Compound & Symmetry & System & Theory & Remark & Result \\
\hline
CoAl & #221 & under uniaxial tension along [100], all other stress components relaxed & DFT-PBEsol & - & true stress in tension at 15% strain 15.3 GPa; true stress in tension at 17.5% strain 16.4 GPa; true stress in tension at 20% strain 17.6 GPa; true stress in tension at 22.5% strain 19.2 GPa; true stress in tension at 25% strain 21.1 GPa \\
Ru & #194 & ordered alloy with molybdenum at a site fraction x = 1/16 on the ruthenium sublattice, neutral Ru15Mo supercell, space group P-6m2, uniaxial tension along [0001], all other stress components relaxed & DFT-r2SCAN & - & true stress in tension at 11% strain 44.3 GPa; true stress in tension at 11.4% strain 43.9 GPa; true stress in tension at 11.8% strain 43.4 GPa; true stress in tension at 12.5% strain 42.0 GPa \\
CuI & #216 & under uniaxial tension along [111], all other stress components relaxed & RPBE & - & true stress in tension at 1% strain 0.47 GPa; true stress in tension at 2.5% strain 1.19 GPa; true stress in tension at 5% strain 2.31 GPa; true stress in tension at 6.2% strain 2.80 GPa; true stress in tension at 7.5% strain 3.20 GPa; true stress in tension at 8.1% strain 3.27 GPa \\
ZnO & #186 & hexagonal wurtzite, hydrostatic pressure held at 8 GPa, stretched along [2-1-10], other stresses kept at their hydrostatic values, stress and strain zeroed after pressurization & DFT-r2SCAN & - & true stress in tension at 1% strain 1.04 GPa; true stress in tension at 2.5% strain 2.44 GPa; true stress in tension at 5% strain 4.62 GPa; true stress in tension at 7.5% strain 6.65 GPa; true stress in tension at 10% strain 8.43 GPa; true stress in tension at 12.5% strain 9.60 GPa \\
Ge3N4 & #176 & β-Si3N4 prototype, stretched along [0001] with all other strains free to relax & DFT-PBEsol & - & true stress in tension at 15% strain 33.0 GPa; true stress in tension at 17.5% strain 34.5 GPa; true stress in tension at 20% strain 34.7 GPa; true stress in tension at 22.5% strain 34.5 GPa; true stress in tension at 25% strain 31.4 GPa \\
Al3Sc & #221 & L12 structure, tension along [100] at a constant pressure of 4 GPa, other stresses relaxed, stress and strain taken relative to the hydrostatic state & DFT-r2SCAN & past the first instability in r2SCAN & true stress in tension at 30% strain 23.3 GPa; true stress in tension at 32.5% strain 23.1 GPa; true stress in tension at 35% strain 22.7 GPa \\
ZnS & #216 & under uniaxial tension along [111], all other stress components relaxed & DFT-PBEsol & - & true stress in tension at 13.8% strain 13.3 GPa; true stress in tension at 15% strain 13.3 GPa; true stress in tension at 16.2% strain 13.0 GPa; true stress in tension at 17.5% strain 11.8 GPa \\
Ru2Al3 & I4/mmm & Os2Al3-type structure, in tension along [110], other stresses relaxed & DFT-PBEsol & past the first instability in r2SCAN & true stress in tension at 25% strain 33.9 GPa; true stress in tension at 27.5% strain 33.9 GPa; true stress in tension at 30% strain 33.6 GPa; true stress in tension at 32.5% strain 33.0 GPa \\
RhAl & #221 & under uniaxial tension along [110], all other stress components relaxed & DFT-r2SCAN & past the first instability in r2SCAN & true stress in tension at 10% strain 23.6 GPa; true stress in tension at 12.5% strain 27.3 GPa; true stress in tension at 15% strain 30.1 GPa; true stress in tension at 17.5% strain 32.0 GPa; true stress in tension at 20% strain 33.3 GPa; true stress in tension at 22.5% strain 34.0 GPa \\
ZrAl3 & I4/mmm & D023 structure, in tension along [001], other stresses relaxed & RPBE & past the first instability in r2SCAN & true stress in tension at 15% strain 18.2 GPa; true stress in tension at 17.5% strain 18.9 GPa; true stress in tension at 20% strain 18.7 GPa; true stress in tension at 22.5% strain 17.1 GPa \\
CdTe & F-43m & in uniaxial strain normal to (100), lateral lattice held & DFT-r2SCAN & past the first instability in r2SCAN & true stress in tension at 27% strain 9.66 GPa; true stress in tension at 30% strain 10.2 GPa; true stress in tension at 33% strain 10.7 GPa; true stress in tension at 36% strain 11.1 GPa; true stress in tension at 39% strain 11.4 GPa; true stress in tension at 42% strain 11.6 GPa \\
PtAl2 & #225 & fluorite structure, uniaxial tension along [210], all other stress components relaxed & RPBE & - & true stress in tension at 1% strain 1.00 GPa; true stress in tension at 2.5% strain 2.46 GPa; true stress in tension at 5% strain 4.97 GPa; true stress in tension at 7.5% strain 7.29 GPa \\
InN & P63mc & wurtzite structure, in tension along [10-10], other stresses relaxed & DFT-PBEsol & - & true stress in tension at 1% strain 1.52 GPa; true stress in tension at 2.5% strain 3.88 GPa; true stress in tension at 5% strain 7.87 GPa; true stress in tension at 7.5% strain 11.7 GPa; true stress in tension at 10% strain 15.4 GPa; true stress in tension at 12.5% strain 18.8 GPa \\
W & Im-3m & ordered alloy with Cd on 1 of 16 W sites, neutral W15Cd cell of symmetry Pm-3m, in tension along [100], other stresses relaxed & DFT-PBEsol & - & true stress in tension at 15% strain 21.6 GPa; true stress in tension at 17.5% strain 21.1 GPa \\
Mo3Al & #223 & Cr3Si-type crystal, [100] tensile test, cell otherwise free to relax & RPBE & - & true stress in tension at 15% strain 32.4 GPa; true stress in tension at 17.5% strain 34.4 GPa \\
V & #229 & under uniaxial tension along [111], all other stress components relaxed & DFT-r2SCAN & past the first instability in r2SCAN & true stress in tension at 42.5% strain 32.6 GPa \\